We ran HSE06 on wurtzite AlN co-doped with Mg (4.17% of cation sites) and Ta (2.08% of cation sites) (cell and ions relaxed to zero stress, single Al45Mg2TaN48 SQS cell) (remark: this method missed its lab check) and found that its calculated bandgap energy (counting any defect levels) is 4.38 eV. When monoclinic (P21/c) Hf0.5Zr0.5O2 with Zn on 3.12% of the cation sites and compensating vacancies on 1.56% of the O sites (clamped to the polar phase's (001) plane at 0% biaxial strain, in its own lowest orientation, one quasi-random Zr16Hf15ZnO63 cell) is calculated with HSE06 on r2SCAN+rVV10 geometries (remark: not checked against measurements), the calculated bandgap energy (counting any defect levels) is 5.41 eV. We ran LDA on antipolar o-Hf0.5Zr0.5O2 (Pbca) with Si substituted at 6.25% of the cation sites (film constrained in plane to the (001) net of the polar phase, biaxially strained by +2%, own lowest-energy orientation, alloy modeled by one Hf15Zr15Si2O64 SQS) (remark: not checked against measurements) and found that its calculated bandgap energy (counting any defect levels) is 3.59 eV. We ran GGA-PBEsol on Hf0.5Zr0.5O2, tetragonal, S.G. P42/nmc, cation sites 6.25% Ge and 6.25% Ti (cell and ions relaxed to zero stress, single Hf14Zr14Ge2Ti2O64 SQS cell) (remark: not checked against measurements; the tetragonal cell is distorted, and is tetragonal only on average) and found that its calculated bandgap energy (counting any defect levels) is 3.09 eV. We ran r2SCAN+rVV10 on zb-ZnO:Mg with Mg on 25% of cation sites (cell and ions relaxed to zero stress, single Zn36Mg12O48 SQS cell) (remark: the same calculation in HSE06 missed its lab check) and found that its calculated bandgap energy (counting any defect levels) is 1.71 eV. When antipolar orthorhombic (Pbca) ZrO2 with Sr on 3.12% of the cation sites and compensating vacancies on 1.56% of the O sites (stress-free, one quasi-random Zr31SrO63 cell) is calculated with HSE06 on r2SCAN+rVV10 geometries (remark: not checked against measurements), the calculated bandgap energy (counting any defect levels) is 5.36 eV. When rutile-type TiO2 with 1 substitutional Er on the Ti sublattice and 1 interstitial H per 8-formula-unit cell (lowest-energy configuration found, zero stress, space group P1) is calculated with HSE06 on r2SCAN+rVV10 geometries (remark: not checked against measurements; 4f levels left out), the calculated bandgap energy is 3.77 eV. When wurtzite GaN with Be on 8.33% of the cation sites and Zr on 8.33% of the cation sites (stress-free, one quasi-random Ga40Be4Zr4N48 cell) is calculated with HSE06 (remark: this method missed its lab check), the calculated bandgap energy (counting any defect levels) is 3.23 eV.